When an O atom (bonded to 2 Si at 1.60 to 1.61 Å with an angle of 145°; 7.5 Å from the defect's centre; 4.9 Å into the amorphous SiO2 from the other interface) at interstitial H (charge +1; 1.3 Å into the amorphous SiO2 from the interface) in a stack of monoclinic HfO2(001) film on an amorphous SiO2 substrate is calculated with PBEsol ΔSCF on HSE06 geometries (remark: atoms' shifts narrowly missed their lab check; one small model of the interface), the defect-induced shift in the O 1s binding energy of the same atom is 0.16 eV, the O 1s ΔBE, initial-state part (with defect minus without, same atom) is 0.15 eV and the final-state (screening) contribution to the O 1s binding energy shift relative to the same atom in the defect-free structure is 0.01 eV.

When an O atom (bonded to 3 Hf at 2.04 to 2.09 Å; 3.0 Å from the defect's centre; 4.4 Å into the monoclinic HfO2(010) from the electrode's outer plane) at Si on Hf's site (2.0 Å into the monoclinic HfO2(010) from the electrode's outer plane) in a stack of monoclinic HfO2(010) between W(110) electrodes with 5.6 more O per nm² is calculated with r²SCAN ΔSCF (remark: atoms' shifts narrowly missed their lab check; one small model of the interface; includes a wider rearrangement of the stack; the shift's zero is unsure by a few tenths of an eV), the ΔBE(O 1s) vs. the defect-free m-HfO2(010) mean at 3–5.5 Å from the metal is -0.29 eV.